Computed values

[r2SCAN+rVV10] unsupported 2-cation-layer (111) slab cleaved from ferroelectric o-HfO2 (Pca21), polar axis: c, supercell: 1x2, area: 90 Å², O²⁻ moved from − face to + face: 1 per supercell, face signs: as-cut polarization (remark: not checked against measurements; the film left that phase as it relaxed, and what it became depends on the search): effective coordination number in cation layer 1, counted from the positively polarized surface = 5.2, effective coordination number in cation layer 2, counted from the positively polarized surface = 5.4
[HISS] O vacancy with added F near the interface of SiO2 on the polar faces of 4H-SiC, a-SiO2, 0.9 Å from interface 1 with the Si-terminated (0001) face of 4H-SiC (remark: one site in one model; not checked against measurements): binding energy of F relative to a free F atom (positive if bound), charge state +1 before and after binding = 7.23 eV, binding energy of F relative to a free F atom (positive if bound), charge state 0 before and after binding = 4.10 eV, binding energy relative to an isolated F atom (positive if bound) with the Fermi level at the 4H-SiC valence band maximum = 5.94 eV, energy gain on capture of a neutral F atom from vacuum (Fermi level at the centre of the 4H-SiC gap, positive if exothermic) = 5.45 eV
[PBEsol on rescaled r2SCAN geometries (VASP)] cubic InP (indium phosphide) [No. 216], interstitial Na at the coherent twin boundary on (111), ortho-twin, in the +1 charge state (remark: not checked against measurements; uncertain by about 0.005 eV from the potential step across the fault): minimum segregation energy over sites in the planar fault, for the side of the polar fault on which the defect has the lower energy, negative if bound to the fault = -0.288 eV
[ωB97M-V//ωB97X-D3(BJ)] gaseous RhBr(CO), name: bromo(carbonyl)rhodium: ΔE for cation relaxation from the neutral equilibrium structure = -0.41 eV, energy change on structural relaxation of the anion after vertical electron attachment = -0.15 eV
[optB88-vdW//rev-vdW-DF2] adsorbed CH2CN on W(110) (remark: the same calculation in rev-vdW-DF2 missed its lab check): formation energy taking CH4(g), NH3(g) and H2(g) as reference states = 1.05 eV
[rev-vdW-DF2] CO* on Al/Ni-terminated NiAl(110): zero-point energy change on adsorption (ΔZPE) = 0.07 eV, q_Bader(ads) = -0.26 e, ΔΦ upon adsorption (1 adsorbate per 0.94 nm²) = 0.10 eV, highest harmonic vibrational frequency of the adsorbate = 1983 cm⁻¹
[r²SCAN] In-Ga-Zn oxide (amorphous, 10:1:1 metal atomic ratio), In atom (bonded to 5 O; 2.51 Å from the defect) at an O vacancy holding one H (charge +1; as H on metal; the missing O was bonded to 4 In; nearest metals In at 2.2 Å, In at 2.2 Å, In at 2.5 Å, In at 3.1 Å and Zn at 3.4 Å) (remark: such values missed their lab check, which had only other elements; a learned potential made the glass): ¹¹⁵In nuclear quadrupole coupling constant (C_Q) = -376 MHz, ηQ = 0.20
[transition-state theory on r2SCAN+rVV10] amorphous Al2O3 surface bearing 7.2 OH groups per nm², reaction OH* + imidazole → N2C3H3* + H2O, 1.11 nm² slab cell, gas phase at 10 Pa (remark: not checked against measurements; one patch of a glass that a learned potential made; other bonds change too; the slab has a lower form): Arrhenius-form activation energy for release of the gaseous product from the surface at 250 °C = 0.95 eV, lg(A/s⁻¹), desorption of the gaseous product, T = 250 °C = 16.4, log10 k_des (k_des in s⁻¹) for the gaseous product at 250 °C = 7.3
[rev-vdW-DF2] CH4/CoSi2(111) (Si-terminated): r(C–H) within the adsorbate = 1.10 angstrom
[rev-vdW-DF2] reaction NH2* + O* → NH* + OH* on the Rh(111) surface (remark: not checked against measurements): ΔrE for separately adsorbed species = 0.00 eV
[LAK on r2SCAN geometries] In-Ga-Zn oxide (amorphous, 5:1:3 metal atomic ratio), In atom (neighbours O at 2.05, 2.16, 2.18, 2.29 and 2.38 Å; nearest metal Zn at 3.13 Å; 2.13 Å from the defect) at an O vacancy (charge +1; the missing O was bonded to 4 In; nearest metals In at 1.9 Å, In at 2.1 Å, In at 2.1 Å, In at 2.5 Å and Zn at 3.2 Å) (remark: a learned potential made the glass; the structure isn't a minimum in HSE06; it may ionize in a larger cell; this form is never the stable one in HSE06): integrated s spin density within the atom's PAW sphere = 0.032 electrons, p-electron spin moment of the atom within its PAW sphere = 0.020 electrons, d-orbital spin population in the atom's PAW sphere = 0.006 electrons
[HSE] Si, Fe_i-Ga_Si associate, charge 0, spin 3/2, about C3v symmetry, nucleus: Si with 1 Ga at 2.33 Å and 3 Si at 2.34 Å, 4.82 Å from the atom with the most spin: N↑ − N↓ in the atom's Voronoi cell = 0.005 electrons, PAW-sphere s spin population of the atom = 0.001 electrons, atomic p spin population ρp (PAW sphere) = 0.002 electrons